ScRh4CuGa2 (space group P4/mmm, No. 123) by r2SCAN meta-GGA => B0 197 GPa
Y8PtTe4S3 (space group R-3m) by r2SCAN+rVV10 => reflectance dip wavelength 410 nm, reflectance at the dip 24 %
RaMg2Bi2 (space group P-3m1, No. 164) by r2SCAN+rVV10 => mh (∥ ab) 0.35 m0, effective hole mass along the crystallographic c axis 0.69 m0
MgRuSn (space group P4/nmm, No. 129) by r2SCAN meta-GGA => real permittivity ε′ at 633 nm 0.25, imaginary part of the relative permittivity at 633 nm 17
CdTe (space group P42/mnm) by r2SCAN+rVV10 => electron effective mass in the ab plane 0.12 m0, c-axis electron effective mass 0.10 m0; vs lab value: CdTe (F-43m): electron mass 0.11 m_e (density-of-states), electron mass 0.1 m_e (298 K)
Sc4In3Sn (space group Pmma, No. 51) by r2SCAN meta-GGA => enthalpy of formation -0.54 eV atom⁻¹
KSrFeCmO6 (space group F-43m) by r2SCAN+U => reflectivity for light of wavelength 450 nm 24 %, reflectivity for light of wavelength 550 nm 33 %, reflectivity for light of wavelength 633 nm 42 %, reflectivity for light of wavelength 650 nm 46 %
Sc2Mn12GaGe11 (space group P-6m2, No. 187) by r2SCAN meta-GGA => calculated VBM–CBM gap 0.00 eV